1. wurtzite AlN (P6<sub>3</sub>mc), defect pair of Ga on the Al site and Zr on the Al site (GaAl–ZrAl), charge 0, spin 1/2, about Cs symmetry, nucleus: N with 2 Al at 1.86 Å, 1 Ga at 1.92 Å and 1 Zr at 2.20 Å, 2.2 Å from the atom with the most spin: r²SCAN on HSE06 geometries (remark: in a test radical the isotropic part was over 25% off the all-electron value) a<sub>iso</sub>(¹⁴N) -0.73 MHz, dipolar hyperfine coupling T of ¹⁴N (A∥ = A<sub>iso</sub> + 2T) 1.06 MHz
2. h-BN (P63/mmc), B on N's site next to N on B's site, at the measured lattice, charge +1, spin 1/2, about Cs symmetry, nucleus: N with 3 B at 1.41 to 1.46 Å, 2.92 Å from the atom with the most spin: PBEsol on HSE06 geometries a<sub>iso</sub>(¹⁴N) 1.20 MHz, dipolar hyperfine coupling T of ¹⁴N (A∥ = A<sub>iso</sub> + 2T) 3.10 MHz, ¹⁴N nuclear quadrupole coupling constant -1.09 MHz, Voronoi spin population of the atom 0.061 electrons
3. wurtzite GaN (P63mc), Mn on Ga's site next to P on N's site, charge 0, spin 2, about C3v symmetry, nucleus: N with 4 Ga at 1.98 to 2.01 Å, 2.65 Å from the atom with the most spin: PBEsol on HSE06 geometries a<sub>iso</sub>(¹⁴N) 0.69 MHz, dipolar hyperfine coupling T of ¹⁴N (A∥ = A<sub>iso</sub> + 2T) 0.17 MHz, ¹⁴N nuclear quadrupole coupling constant 0.48 MHz, Voronoi spin population of the atom 0.012 electrons